Calculated properties

When one impact of a neutral 50 eV Ar atom on clean Mo(110) surface (incident along the normal, aimed at a point 0.1 Å from the highest Mo atom, on a line that passes 0.10 Å from Mo at the top and 1.47 Å from Mo 2.1 Å below the top, slab at 0 K) is calculated with r2SCAN (remark: not checked against measurements; not converged with the k-mesh; one trajectory, not a mean), the residual energy change ΔE (relaxed slab and departed species at rest minus unperturbed slab and free projectile) is 2.97 eV.